Simulation summary

Q: What does r2SCAN give for the (C_N–Ti_Al) defect complex in wurtzite AlN (0 charge state, C_3v configuration)?
A: The C–Ti bond length at the defect is 1.901 Å and the net μ_spin is 0 μB.